First-principles data

r2SCAN run on AuHfN, slab model of the (010) surface, slab thickness of about 10 Å, indexed in the ordered cell, Au atoms nearest the surface replaced with Hg finished: density of states within about 0.2 eV of the Fermi level = 0.186 states/eV per atom
HSE06 run on tetragonal Ni2PtRu (I-4m2, No. 119) finished: density of states within about 0.2 eV of the Fermi level = 0.727 states/eV per atom, mean Fermi velocity = 4.191 10⁵ m/s
vdW-DF3-opt1 run on tetragonal GaCoZr4 (P4/mcc, No. 124), (101) slab, 4.1 Å slab finished: density of states within about 0.2 eV of the Fermi level = 1.308 states/eV per atom
r²SCAN+D3(BJ)-ATM run on orthorhombic Mo3VNb (Cmcm, No. 63), (001) slab, 6.6 Å slab finished: density of states within about 0.2 eV of the Fermi level = 1.024 states/eV per atom